ZrP2S7 [Fddd] was studied in r²SCAN+rVV10, where its volume equals 24 Å³/atom.